| compound | theory | remark | result |
|---|---|---|---|
| R-3c Al2O3 (0001) covered by P63/mmc WS2 (0001), lattice match 2 | r2SCAN+rVV10 | - | work of separation W_sep 0.457 J/m^2; minimum atom–atom distance between film and substrate 2.67 angstrom; interfacial dipole energy -0.467 eV |
| Fm-3m NaBr (100) covered by Pm-3m LaPd3 (100) | r2SCAN+rVV10 | this method failed a lab check: work of separation | work of separation W_sep 0.779 J/m^2 |